Simulation summary

Q: What does r2SCAN give for ordered Ge1.5Si1.5N4 (C2) (on the lattice of Zr3Si3N8) (remark: doubtful)?
A: The harmonic mean of the directional hole effective masses is 1.430 m0.

Q: What does PBE give for CdSn2O3 (C2/m) (+1.2% uniaxial strain along [010])?
A: The harmonic mean of the directional hole effective masses is 1.886 m0, the strain-induced change in total energy is 1.067 meV atom⁻¹ and the σ (uniaxial, tension positive) is 1.516 GPa.

Q: What does r2SCAN give for the lead mercury zinc sulfide PbHg2Zn2S5 (Imm2) (on the lattice of CdHg2Zn2S5)?
A: The harmonic mean of the directional hole effective masses is 7.809 m0.

Q: What does PBE give for the hafnium zirconium tin oxide Hf2ZrSnO8 (Amm2) (remark: doubtful)?
A: The harmonic mean of the directional hole effective masses is 1.562 m0.

Q: What does PBE+D3(BJ) give for the bismuth niobium carbide BiNbC2 (R3m)?
A: The harmonic mean of the directional hole effective masses is 0.607 m0.

Task: estimate the r2SCAN result for the lithium vanadium niobium oxide Li2VNbO6 (R-3) (remark: doubtful).
Answer: harmonic mean of the directional hole effective masses 0.847 m0

Q: What does WC give for 15R-SiC (+1% uniaxial strain along [0001], other dimensions held)?
A: The harmonic mean of the directional hole effective masses is 0.716 m0.
In the lab, SiC (6H, P63mc) shows a hole mass of 1 m_e (p-type, Hall measurements).

Q: What does PBE give for Al1 Ga1 N1 P1 (Cm) (-3% biaxial strain in the (010) plane, other dimensions held)?
A: The harmonic mean of the directional hole effective masses is 0.299 m0, the strain-induced change in total energy is 23.23 meV atom⁻¹ and the average in-plane normal stress (+ tensile, − compressive) is -8.443 GPa.

Task: estimate the optB88-vdW result for Al1 Cs1 Se1 Te1 (Fmmm) (-1.5% uniaxial strain along [010]).
Answer: harmonic mean of the directional hole effective masses 0.560 m0, strain-induced change in total energy 0.602 meV atom⁻¹ and σ (uniaxial, tension positive) -0.383 GPa

Task: estimate the vdW-DF-C09 result for cubic NaTaO3 (Pm-3m) (remark: doubtful).
Answer: harmonic mean of the directional hole effective masses 1.587 m0

Task: estimate the GLLB-SC result for ordered Mg0.25Zn0.75O (Pm).
Answer: harmonic mean of the directional hole effective masses 0.937 m0

Task: estimate the PBE result for Al4 As3 O16 P1 (I-4) (+3% uniaxial strain along [001], other dimensions held) (remark: doubtful).
Answer: harmonic mean of the directional hole effective masses 8.236 m0

Task: estimate the rev-vdW-DF2 result for β-Hg2MoO4 (P21/c).
Answer: harmonic mean of the directional hole effective masses 0.830 m0

Task: estimate the optB88-vdW result for C2 Hf1 Si1 (P3m1).
Answer: harmonic mean of the directional hole effective masses 0.847 m0

Task: estimate the GLLB-SC result for As1 Mg1 O6 V1 (Cm) (remark: doubtful).
Answer: harmonic mean of the directional hole effective masses 4.396 m0

Q: What does PBE give for a sheet of InSe?
A: The harmonic mean of the directional hole effective masses is 3.862 m0.

Q: What does LDA give for GeSi2O6 (C222) (-2% biaxial strain in the (100) plane) (remark: doubtful)?
A: The harmonic mean of the directional hole effective masses is 2.607 m0.

Q: What does PBE give for the gallium scandium aluminum nitride GaSc4Al2N7 (I4mm)?
A: The harmonic mean of the directional hole effective masses is 0.356 m0.

Q: What does optB88-vdW give for the indium gallium aluminum arsenide InGaAlAs3 (Imm2)?
A: The harmonic mean of the directional hole effective masses is 0.063 m0.

Q: What does PBEsol+D3 give for the rubidium lead iodide RbPb2I5 (I4/mcm) (at 4 GPa) (remark: doubtful)?
A: The harmonic mean of the directional hole effective masses is 0.682 m0.

Q: What does PBEsol give for the strontium hafnium tin oxide Sr2HfSnO6 (P4/mmm) (remark: doubtful)?
A: The harmonic mean of the directional hole effective masses is 1.321 m0.

Q: What does MS2 give for ordered Si0.75Ge0.25O2 (C2/m)?
A: The harmonic mean of the directional hole effective masses is 1.264 m0.

Q: What does r2SCAN give for O3 Si1 Zn1 (Pmn21) (remark: doubtful)?
A: The harmonic mean of the directional hole effective masses is 2.461 m0.

Q: What does LDA give for Sr2SCl2 (Ibam) (remark: doubtful: it relaxed to a cell whose proportions differ from the given one's by over 8%)?
A: The harmonic mean of the directional hole effective masses is 1.221 m0.